DFT results

- (0001) Hf$_{20}$InC$_{16}$Sb$_8$ surface (space group P$\bar{3}$m1): r2SCAN+rVV10 surface energy 0.2 J/m2